Calculated properties

We ran MACE-MPA-0 (machine-learned potential) on CuNi₄Pt₄ (I4/mmm, No. 139) (under biaxial strain of -3% in the (110) plane) and found that its energy relative to the unstrained cell is 18.69 meV/atom and its mean in-plane stress, positive in tension is -7.994 GPa.
We ran MEAM (force field) on CsCl-type CuZr (+4.5% strain applied along the [111] axis) and found that its energy relative to the unstrained cell is 15.94 meV/atom and its uniaxial stress, positive in tension is 6.211 GPa.
When AlAsHf₂Ni₂ (I4̄2d, No. 122) (+1% strain applied along the [001] axis) is calculated with r2SCAN meta-GGA, the energy relative to the unstrained cell is 1.058 meV/atom and the uniaxial stress, positive in tension is 2.018 GPa.
When HfMn₄W (F4̄3m, No. 216) (+4.5% uniaxial deformation along [111], cell otherwise fixed) is calculated with DFT (PBEsol), the energy relative to the unstrained cell is 29.98 meV/atom and the uniaxial stress, positive in tension is 15.78 GPa.
We ran AM05 on chalcopyrite AgAlSe₂ (under biaxial strain of -1% in the (001) plane) and found that its energy relative to the unstrained cell is 0.894 meV/atom and its mean in-plane stress, positive in tension is -0.587 GPa.
We ran SevenNet-l3i5 (machine-learned potential) on Sr3LiPd3 (Cmcm) (+1.8% shear strain between [010] and [100]) and found that its energy relative to the unstrained cell is 0.453 meV/atom and its shear stress is 0.309 GPa.
When FeGa₂Ti₂ (P4/mbm, No. 127) (ε_biax = +3% in the (001) plane, all other strains zero) is calculated with PET-OMat-S (machine-learned potential), the energy relative to the unstrained cell is 20.02 meV/atom and the mean in-plane stress, positive in tension is 6.683 GPa.
When fcc Ru (under biaxial strain of -0.5% in the (111) plane) is calculated with EAM (force field), the energy relative to the unstrained cell is 1.626 meV/atom and the mean in-plane stress, positive in tension is -3.568 GPa.
We ran PET-MAD-S 1.6 (machine-learned potential) on Ag₂BaPd (Cmcm, No. 63) (under biaxial strain of -0.8% in the (100) plane) and found that its energy relative to the unstrained cell is 0.512 meV/atom and its mean in-plane stress, positive in tension is -0.407 GPa.
When AlAs₆In₆P (R3m, No. 160) (under biaxial strain of -3% in the (0001) plane) is calculated with r2SCAN meta-GGA, the energy relative to the unstrained cell is 21.29 meV/atom and the mean in-plane stress, positive in tension is -4.316 GPa.
When BC₄CuN₄ (P4̄3m, No. 215) (under biaxial strain of -1% in the (110) plane) is calculated with DFT (PBEsol), the energy relative to the unstrained cell is 0.540 meV/atom and the mean in-plane stress, positive in tension is -0.474 GPa.
We ran PET-OMat-S (machine-learned potential) on Cu5SnSi (P4/mmm) (-2% uniaxial strain along [110]) and found that its energy relative to the unstrained cell is 1.132 meV/atom and its uniaxial stress, positive in tension is -1.391 GPa.
When SmAgPb (P63mc) (+1.5% shear strain between [1-100] and [0001]) is calculated with DFT (PBEsol) (remark: doubtful: the cells may be in different spin or electronic states, so their differences needn't come from the stated change), the energy relative to the unstrained cell is -2.338 meV/atom.
We ran MACE-MPA-0 (machine-learned potential) on Ir₄NiRh₅ (P4/mmm, No. 123) (-0.5% strain applied along the [001] axis) and found that its energy relative to the unstrained cell is 0.344 meV/atom and its uniaxial stress, positive in tension is -1.587 GPa.
When Co₃Mo₄NiRh₈ (Cm, No. 8) (ε_biax = +2% in the (010) plane, all other strains zero) is calculated with MACE-MPA-0 (machine-learned potential), the energy relative to the unstrained cell is 20.45 meV/atom and the mean in-plane stress, positive in tension is 11.29 GPa.
We ran DFT (PBEsol) on Pd₆Se (R3̄m, No. 166) (-1% strain applied along the [11̄00] axis) and found that its energy relative to the unstrained cell is -0.005 meV/atom and its uniaxial stress, positive in tension is -0.130 GPa.
We ran PET-OMAD-S (machine-learned potential) on Ir₃Sn₄ (C2/m, No. 12) (-1.2% strain applied along the [100] axis) and found that its energy relative to the unstrained cell is 1.431 meV/atom and its uniaxial stress, positive in tension is -1.856 GPa.
We ran MACE-MPA-0 (machine-learned potential) on F₆IrNa₂ (P3̄1m, No. 162) (under biaxial strain of -0.5% in the (0001) plane) and found that its energy relative to the unstrained cell is 0.144 meV/atom and its mean in-plane stress, positive in tension is -0.326 GPa.
When S₇SeSn₃Ti (R3m, No. 160) (-2% strain applied along the [0001] axis) is calculated with DFT (PBEsol), the energy relative to the unstrained cell is 2.303 meV/atom and the uniaxial stress, positive in tension is -1.556 GPa.
We ran rev-vdW-DF2 on Ti2Sn3S5Se5 (Cm) (+1.5% biaxial strain in the (001) plane) and found that its energy relative to the unstrained cell is 3.871 meV/atom and its mean in-plane stress, positive in tension is 1.810 GPa.
We ran r2SCAN meta-GGA on CdCl₆RbSb (P312, No. 149) (ε_biax = +2.4% in the (0001) plane, all other strains zero) and found that its energy relative to the unstrained cell is 4.512 meV/atom and its mean in-plane stress, positive in tension is 1.076 GPa.
When Sc5Ag4Zn (P4/mmm) (-4.5% uniaxial strain along [110]) is calculated with r2SCAN meta-GGA (remark: doubtful), the energy relative to the unstrained cell is 11.69 meV/atom.
We ran HSE06 hybrid DFT on CrP₄V₃ (Pm, No. 6) (under biaxial strain of -1% in the (001) plane) and found that its energy relative to the unstrained cell is 2.556 meV/atom and its mean in-plane stress, positive in tension is -3.226 GPa.
We ran rigid-ion Morse (force field) on MnZrO3 (R3c) (-0.75% biaxial strain in the (0001) plane) and found that its energy relative to the unstrained cell is 1.163 meV/atom and its mean in-plane stress, positive in tension is -2.017 GPa.